DFT results

formula	space group	case	method	remark	result
CuIn2Se3Cl	Cm	-	SevenNet-l3i5 (machine-learned potential)	-	bulk modulus B 23 GPa
KSO4	P-1	neutral O self-interstitial (O_i), 24-atom host supercell, chemical potentials taken from the elemental phases	LDA	doubtful: it includes the strain energy of another functional's geometry	formation energy E_f 0.3 eV
Al6WTa	Cmmm	-	vdW-DF3-opt1	-	density of states N(E) averaged over approximately EF ± 0.4 eV 0.387 states/eV per atom
Ga2MoNb2	P4/mbm	(101) slab, 10.9 Å thick film	HISS	-	workfunction 4.0 eV
Sn6SiO8	F-43m	-	DD-r2SCANH	-	computed largest energy gap near the Fermi level 2.810 eV; computed HOMO-LUMO gap 2.810 eV
PtRu6	C2/m	(100) slab, 13.3 Å thick film	r²SCAN	doubtful: it includes the strain energy of another functional's geometry	specific surface energy 2.8 J/m2
MnLaSbO6	P312	(11-20) slab, 7.7 Å thick film	PBEsol	-	computed band gap 0.9 eV
Al2Ni3Co2	C2/m	(100) slab, 3.7 Å thick film	AM05	-	density of states N(E) averaged over approximately EF ± 0.2 eV 1.528 states/eV per atom; spin polarization near EF -66.70 %; largest local magnetic moment (spin contribution) 1.490 μB
La4Ir4ZnPd3	P2/m	-	PBEsol	-	mean atomic volume 19 Å³/atom
Ga4Al4N7P	Cm	neutral N vacancy (site 2 of 7), 32-atom cell	r²SCAN	-	average displacement of first-nearest-neighbor atoms away from the defect site -0.076 Å; displacement d_max of the most displaced host atom 0.264 Å
D019 GaMn3	P63/mmc	Hf replacing Mn (HfMn), 1 of 18 replaced	LDA	not the ground state; doubtful: it includes the strain energy of another functional's geometry	energy of substitution -4.9 eV
PdAu4In	C2/m	-	HSE06	-	density of states N(E) averaged over approximately EF ± 0.2 eV 0.247 states/eV per atom
CuUSb	P63/mmc	Y replacing U (YU), 1 of 12 replaced	PBEsol	-	cell parameter a 4.836 Å; c 5.707 Å; average distance from the dopant site to its 14 nearest neighbors 3.127 Å; relative change in mean atomic volume 0.590 %
GaCu2La2	P4/mbm	-	N12	-	mean atomic volume 22 Å³/atom
CaBa8Se3Te6	P31m	-	rev-vdW-DF2	-	me* 0.33 mₑ
SnZrTi2Pb4O12	Fmm2	-	r²SCAN	doubtful: two programs disagree under PBEsol	me* 1.78 mₑ
La2BiO2	I4/mmm	neutral O vacancy, 25-atom cell	PBEsol	-	density of states N(E) averaged over approximately EF ± 0.4 eV 0.300 states/eV per atom
Ga5In3Se8	P3m1	-	LDA	-	computed largest energy gap near the Fermi level 0.326 eV; computed HOMO-LUMO gap 0.326 eV
Ga3In5Te4Se4	Cm	free-standing 2D crystal, 2 monolayers	LDA	-	me* 0.28 mₑ
Zr2ScMg3	C2/m	-	MS-B86bl	-	density of states N(E) averaged over approximately EF ± 0.4 eV 0.896 states/eV per atom
CuSr	R-3m	(11-20) slab, 6.4 Å thick film	HSE06	doubtful: it includes the strain energy of another functional's geometry	specific surface energy 0.6 J/m2
CuIr4	I4/m	-	vdW-DF3-opt1	-	density of states N(E) averaged over approximately EF ± 0.4 eV 0.954 states/eV per atom
Ba4SbTe2Cl	I4/mmm	(100) slab, 3.4 Å thick film	r2SCAN+D3(BJ)-ATM	-	IP 3.0 eV
TaY3O7	P-1	Cl replacing O (ClO) (site 1 of 7), 1 of 28 replaced	PBEsol	-	energy of substitution 3.5 eV
Hf2ScSi2	P4/mbm	(100) slab, 14.0 Å thick film	TM	doubtful: it includes the strain energy of another functional's geometry	specific surface energy 2.4 J/m2
CsCl-type IrYb	-	-	HSEsol	-	mean carrier speed at the Fermi energy 3.081 10⁵ m/s
Ga2InN2As	P3m1	-	rMS-RPBEl	-	computed HOMO-LUMO gap 0.000 eV
LaIrAl3	I4mm	-	LDA (VWN)	-	density of states N(E) averaged over approximately EF ± 0.2 eV 0.633 states/eV per atom
Cs6OTe2	P-3	Sb replacing Te (SbTe), 1 of 6 replaced	PBEsol	doubtful	total spin magnetic moment of the cell 0.999 μB
Al3Mg2B10	P6/mmm	Ga replacing Al (GaAl) (site 1 of 2), 16.7% Ga-doped	HSE06	-	density of states N(E) averaged over approximately EF ± 0.4 eV 0.086 states/eV per atom
Ni5As2	C2/c	neutral Ni monovacancy (VNi) (11-fold site), Ni-rich limit, 28-atom supercell	AM05	doubtful: it includes the strain energy of another functional's geometry	formation energy E_f 0.3 eV
Ag3Al5	P-4m2	Pd substituting for Ag (next to 4 Ag and 8 Al), 1 in 12	r²SCAN	-	energy of substitution -1.5 eV